Calculated properties

## isolated system of one neutral carbon atom and one neutral hafnium atom, energetically lowest electronic state obtained
scalar-relativistic r2SCAN results
E(next) − E(lowest) for the electron configurations found at R = 0.5 Å: 0.66 eV
E(next) − E(lowest) for the electron configurations found at R = 0.6 Å: 0.12 eV
E(next) − E(lowest) for the electron configurations found at R = 0.7 Å: 0.47 eV
E(next) − E(lowest) for the electron configurations found at R = 0.8 Å: 0.92 eV
E(next) − E(lowest) for the electron configurations found at R = 0.9 Å: 0.74 eV
E(next) − E(lowest) for the electron configurations found at R = 1 Å: 0.18 eV

## an isolated pair of neutral Cr and Cs atoms, lowest electronic state found
scalar-relativistic r2SCAN results
E(next) − E(lowest) for the electron configurations found at R = 1.5 Å: 0.20 eV
E(next) − E(lowest) for the electron configurations found at R = 1.6 Å: 0.18 eV
E(next) − E(lowest) for the electron configurations found at R = 1.8 Å: 0.45 eV
E(next) − E(lowest) for the electron configurations found at R = 2 Å: 0.80 eV
E(next) − E(lowest) for the electron configurations found at R = 2.2 Å: 0.71 eV
E(next) − E(lowest) for the electron configurations found at R = 2.4 Å: 0.57 eV

## isolated system of one neutral magnesium atom and one neutral molybdenum atom, energetically lowest electronic state obtained
scalar-relativistic r2SCAN results
E(next) − E(lowest) for the electron configurations found at R = 1.2 Å: 0.52 eV
E(next) − E(lowest) for the electron configurations found at R = 1.3 Å: 0.90 eV
E(next) − E(lowest) for the electron configurations found at R = 1.4 Å: 0.93 eV
E(next) − E(lowest) for the electron configurations found at R = 1.5 Å: 0.36 eV
E(next) − E(lowest) for the electron configurations found at R = 1.6 Å: 0.22 eV
E(next) − E(lowest) for the electron configurations found at R = 1.8 Å: 0.58 eV

## isolated system of one neutral helium atom and one neutral niobium atom, energetically lowest electronic state obtained
scalar-relativistic r2SCAN results
E(next) − E(lowest) for the electron configurations found at R = 0.9 Å: 0.24 eV
E(next) − E(lowest) for the electron configurations found at R = 1 Å: 0.39 eV
E(next) − E(lowest) for the electron configurations found at R = 1.1 Å: 0.53 eV
E(next) − E(lowest) for the electron configurations found at R = 1.2 Å: 0.66 eV
E(next) − E(lowest) for the electron configurations found at R = 1.3 Å: 0.77 eV
E(next) − E(lowest) for the electron configurations found at R = 1.4 Å: 0.86 eV

## isolated system of one neutral lithium atom and one neutral calcium atom, energetically lowest electronic state obtained
scalar-relativistic r2SCAN results
E(next) − E(lowest) for the electron configurations found at R = 0.07 Å: 0.98 eV
E(next) − E(lowest) for the electron configurations found at R = 0.1 Å: 0.86 eV
E(next) − E(lowest) for the electron configurations found at R = 0.125 Å: 1 eV
E(next) − E(lowest) for the electron configurations found at R = 0.7 Å: 0.31 eV
E(next) − E(lowest) for the electron configurations found at R = 0.8 Å: 0.04 eV
E(next) − E(lowest) for the electron configurations found at R = 0.9 Å: 0.08 eV

## an isolated pair of neutral Ti and Sn atoms, lowest electronic state found
scalar-relativistic r2SCAN results
E(next) − E(lowest) for the electron configurations found at R = 1 Å: 0.01 eV
E(next) − E(lowest) for the electron configurations found at R = 1.1 Å: 0.31 eV
E(next) − E(lowest) for the electron configurations found at R = 1.2 Å: 0.55 eV
E(next) − E(lowest) for the electron configurations found at R = 1.3 Å: 0.33 eV
E(next) − E(lowest) for the electron configurations found at R = 1.6 Å: 0.37 eV
E(next) − E(lowest) for the electron configurations found at R = 1.8 Å: 0.16 eV

## isolated system of one neutral manganese atom and one neutral lanthanum atom, energetically lowest electronic state obtained
scalar-relativistic r2SCAN results
E(next) − E(lowest) for the electron configurations found at R = 0.3 Å: 0.77 eV
E(next) − E(lowest) for the electron configurations found at R = 0.4 Å: 0.99 eV
E(next) − E(lowest) for the electron configurations found at R = 0.45 Å: 0.62 eV
E(next) − E(lowest) for the electron configurations found at R = 0.5 Å: 0.91 eV
E(next) − E(lowest) for the electron configurations found at R = 0.6 Å: 0.76 eV
E(next) − E(lowest) for the electron configurations found at R = 1.4 Å: 0.92 eV

## isolated system of one neutral magnesium atom and one neutral aluminum atom, energetically lowest electronic state obtained
scalar-relativistic r2SCAN results
E(next) − E(lowest) for the electron configurations found at R = 2.2 Å: 0.27 eV
E(next) − E(lowest) for the electron configurations found at R = 2.4 Å: 0.63 eV
E(next) − E(lowest) for the electron configurations found at R = 2.6 Å: 0.68 eV

## isolated system of one neutral bromine atom and one neutral molybdenum atom, energetically lowest electronic state obtained
scalar-relativistic r2SCAN results
E(next) − E(lowest) for the electron configurations found at R = 1.6 Å: 0.27 eV
E(next) − E(lowest) for the electron configurations found at R = 1.8 Å: 0.79 eV

## isolated system of one neutral zirconium atom and one neutral lanthanum atom, energetically lowest electronic state obtained
scalar-relativistic r2SCAN results
E(next) − E(lowest) for the electron configurations found at R = 0.45 Å: 0.72 eV
E(next) − E(lowest) for the electron configurations found at R = 0.5 Å: 0.01 eV
E(next) − E(lowest) for the electron configurations found at R = 0.6 Å: 0.69 eV
E(next) − E(lowest) for the electron configurations found at R = 0.7 Å: 0.02 eV
E(next) − E(lowest) for the electron configurations found at R = 0.8 Å: 0.78 eV
E(next) − E(lowest) for the electron configurations found at R = 1.1 Å: 0.18 eV

## isolated system of one neutral beryllium atom and one neutral lutetium atom, energetically lowest electronic state obtained
scalar-relativistic r2SCAN results
E(next) − E(lowest) for the electron configurations found at R = 1.3 Å: 0.86 eV
E(next) − E(lowest) for the electron configurations found at R = 1.4 Å: 0.61 eV
E(next) − E(lowest) for the electron configurations found at R = 1.5 Å: 0.35 eV
E(next) − E(lowest) for the electron configurations found at R = 1.6 Å: 0.11 eV
E(next) − E(lowest) for the electron configurations found at R = 1.8 Å: 0.41 eV
E(next) − E(lowest) for the electron configurations found at R = 2 Å: 0.70 eV

## isolated system of one neutral neon atom and one neutral niobium atom, energetically lowest electronic state obtained
scalar-relativistic r2SCAN results
E(next) − E(lowest) for the electron configurations found at R = 2.2 Å: 0.60 eV
E(next) − E(lowest) for the electron configurations found at R = 2.4 Å: 0.39 eV
E(next) − E(lowest) for the electron configurations found at R = 2.6 Å: 0.25 eV

## isolated system of one neutral copper atom and one neutral tin atom, energetically lowest electronic state obtained
scalar-relativistic r2SCAN results
E(next) − E(lowest) for the electron configurations found at R = 1.5 Å: 0.24 eV
E(next) − E(lowest) for the electron configurations found at R = 1.6 Å: 0.06 eV
E(next) − E(lowest) for the electron configurations found at R = 1.8 Å: 0.47 eV
E(next) − E(lowest) for the electron configurations found at R = 2 Å: 0.71 eV
E(next) − E(lowest) for the electron configurations found at R = 2.2 Å: 0.85 eV

## an isolated pair of neutral Nb and Ag atoms, lowest electronic state found
scalar-relativistic r2SCAN results
E(next) − E(lowest) for the electron configurations found at R = 2.2 Å: 0.06 eV
E(next) − E(lowest) for the electron configurations found at R = 2.4 Å: 0.01 eV

## isolated system of one neutral lithium atom and one neutral titanium atom, energetically lowest electronic state obtained
scalar-relativistic r2SCAN results
E(next) − E(lowest) for the electron configurations found at R = 1.4 Å: 0.28 eV
E(next) − E(lowest) for the electron configurations found at R = 1.5 Å: 0.14 eV
E(next) − E(lowest) for the electron configurations found at R = 1.6 Å: 0.07 eV
E(next) − E(lowest) for the electron configurations found at R = 1.8 Å: 0.15 eV
E(next) − E(lowest) for the electron configurations found at R = 2 Å: 0.29 eV
E(next) − E(lowest) for the electron configurations found at R = 2.2 Å: 0.15 eV

## an isolated pair of neutral Ca and Tl atoms, lowest electronic state found
scalar-relativistic r2SCAN results
E(next) − E(lowest) for the electron configurations found at R = 0.3 Å: 0.57 eV
E(next) − E(lowest) for the electron configurations found at R = 0.35 Å: 0.55 eV
E(next) − E(lowest) for the electron configurations found at R = 0.45 Å: 0.43 eV
E(next) − E(lowest) for the electron configurations found at R = 0.5 Å: 0.12 eV
E(next) − E(lowest) for the electron configurations found at R = 0.6 Å: 0.64 eV
E(next) − E(lowest) for the electron configurations found at R = 0.8 Å: 0.78 eV

## isolated system of one neutral cesium atom and one neutral hafnium atom, energetically lowest electronic state obtained
scalar-relativistic r2SCAN results
E(next) − E(lowest) for the electron configurations found at R = 0.5 Å: 0.87 eV
E(next) − E(lowest) for the electron configurations found at R = 0.7 Å: 0.44 eV
E(next) − E(lowest) for the electron configurations found at R = 0.8 Å: 0.56 eV
E(next) − E(lowest) for the electron configurations found at R = 0.9 Å: 0.28 eV
E(next) − E(lowest) for the electron configurations found at R = 1 Å: 0.67 eV
E(next) − E(lowest) for the electron configurations found at R = 1.2 Å: 0.32 eV

## isolated system of one neutral nitrogen atom and one neutral sodium atom, energetically lowest electronic state obtained
scalar-relativistic r2SCAN results
E(next) − E(lowest) for the electron configurations found at R = 2 Å: 0.23 eV

## isolated system of one neutral argon atom and one neutral zirconium atom, energetically lowest electronic state obtained
scalar-relativistic r2SCAN results
E(next) − E(lowest) for the electron configurations found at R = 0.7 Å: 0.77 eV
E(next) − E(lowest) for the electron configurations found at R = 0.8 Å: 0.90 eV
E(next) − E(lowest) for the electron configurations found at R = 0.9 Å: 0.33 eV
E(next) − E(lowest) for the electron configurations found at R = 1 Å: 0.01 eV
E(next) − E(lowest) for the electron configurations found at R = 1.1 Å: 0.01 eV
E(next) − E(lowest) for the electron configurations found at R = 1.2 Å: 0.27 eV

## an isolated pair of neutral B and Sn atoms, lowest electronic state found
scalar-relativistic r2SCAN results
E(next) − E(lowest) for the electron configurations found at R = 0.2 Å: 0.31 eV
E(next) − E(lowest) for the electron configurations found at R = 0.25 Å: 0.35 eV
E(next) − E(lowest) for the electron configurations found at R = 0.9 Å: 0.68 eV
E(next) − E(lowest) for the electron configurations found at R = 1 Å: 0.40 eV
E(next) − E(lowest) for the electron configurations found at R = 1.1 Å: 0.37 eV
E(next) − E(lowest) for the electron configurations found at R = 1.2 Å: 0.53 eV

## isolated system of one neutral chlorine atom and one neutral vanadium atom, energetically lowest electronic state obtained
scalar-relativistic r2SCAN results
E(next) − E(lowest) for the electron configurations found at R = 1.2 Å: 0.40 eV
E(next) − E(lowest) for the electron configurations found at R = 1.3 Å: 0.35 eV
E(next) − E(lowest) for the electron configurations found at R = 1.4 Å: 0.15 eV
E(next) − E(lowest) for the electron configurations found at R = 1.5 Å: 0.16 eV
E(next) − E(lowest) for the electron configurations found at R = 1.6 Å: 0.31 eV
E(next) − E(lowest) for the electron configurations found at R = 1.8 Å: 0.16 eV

## isolated system of one neutral chromium atom and one neutral copper atom, energetically lowest electronic state obtained
scalar-relativistic r2SCAN results
E(next) − E(lowest) for the electron configurations found at R = 0.25 Å: 0.09 eV
E(next) − E(lowest) for the electron configurations found at R = 0.45 Å: 0.79 eV
E(next) − E(lowest) for the electron configurations found at R = 0.5 Å: 0.01 eV
E(next) − E(lowest) for the electron configurations found at R = 0.6 Å: 0.21 eV
E(next) − E(lowest) for the electron configurations found at R = 0.7 Å: 0.35 eV
E(next) − E(lowest) for the electron configurations found at R = 0.8 Å: 0.86 eV

## an isolated pair of neutral Fe and Br atoms, lowest electronic state found
scalar-relativistic r2SCAN results
E(next) − E(lowest) for the electron configurations found at R = 1.6 Å: 0.72 eV
E(next) − E(lowest) for the electron configurations found at R = 1.8 Å: 0.49 eV
E(next) − E(lowest) for the electron configurations found at R = 2 Å: 0.31 eV

## isolated system of one neutral hydrogen atom and one neutral tin atom, energetically lowest electronic state obtained
scalar-relativistic r2SCAN results
E(next) − E(lowest) for the electron configurations found at R = 0.35 Å: 0.92 eV
E(next) − E(lowest) for the electron configurations found at R = 0.4 Å: 0.90 eV
E(next) − E(lowest) for the electron configurations found at R = 0.45 Å: 0.90 eV
E(next) − E(lowest) for the electron configurations found at R = 0.5 Å: 0.88 eV
E(next) − E(lowest) for the electron configurations found at R = 0.6 Å: 0.74 eV
E(next) − E(lowest) for the electron configurations found at R = 0.7 Å: 0.45 eV